monoclinic Co$_2$NiPtCu$_6$ (space group Pm) was studied in r2SCAN, where its average DOS within approximately ±0.4 eV of the Fermi level equals 0.534 states/eV per atom, its DOS spin polarization near E$_F$ equals -25.26 %, its Hill shear modulus equals 68.56 GPa, its E$_{Hill}$ equals 183.1 GPa, its max. atomic spin moment m$_s$ equals 1.988 μ_B and its mixing energy relative to CoNiCu$_3$ and CoPtCu$_3$ in the R3m structure equals -22.42 meV atom⁻¹.
Within r2SCAN, tetragonal Hf$_5$Si$_4$ (space group P4$_1$2$_1$2) is found to have an a-axis lattice constant of 7.038 Å and a c of 12.83 Å. In experiments on Hf5Si4 (P41212), a = 7.039, c = 12.83 Å (Zr5Si4 type).
Os substituting for Fe in FeAl3 (space group P42/mnm) (1 in 8) was studied in HSE06, where its a-axis lattice constant equals 6.244 Å, its c equals 6.315 Å, its average distance from the dopant site to its 9 nearest neighbors equals 2.509 Å and its relative change in volume per atom equals 2.108 %.
Within LDA, tetragonal WPd$_4$ (space group I4/m) is found to have a calculated E$_g$ of 0.00 eV.
the monoclinic CdGePAs(010) surface (space group Cc) (16.5 Å slab) was studied in LDA, where its E$_{vac}$ − E$_{VBM}$ equals 5.34 eV.
Within r2SCAN+rVV10, neutral $\mathrm{V_{Co}}$ in a sheet of CoCl$_3$ (32-atom supercell) (remark: doubtful: the cell isn't fully relaxed) is found to have a calculated widest band gap in the vicinity of the Fermi level of 0.933 eV and a calculated electronic gap between occupied and empty levels of 0.046 eV.
triclinic Cd$_4$As$_3$P$_5$ (space group P1) was studied in SevenNet-l3i5 (machine-learned potential), where its speed of sound (shear waves, polycrystal) equals 1.789 km/s and its θ$_D$ from elastic constants equals 202.6 K.
Within HSE06, the tetragonal FeCo$_4$Al$_3$(110) surface (space group P4/mmm) (4.0 Å slab) is found to have a total magnetic moment per atom of 1.25 μ_B/atom.